tetragonal Ir3RuLa2Sb4 (P-4m2) by r2SCAN => color coordinate L* 74, redness (a*) -2, b* 7, chroma (C*ab) 8
orthorhombic AlBiS3 (Ama2) by r2SCAN+rVV10 => distance to the convex hull 50 meV per atom, E_coh 3.91 eV atom⁻¹, mass density 4.30 g/cm³, E_form (SOC) -0.738 eV atom⁻¹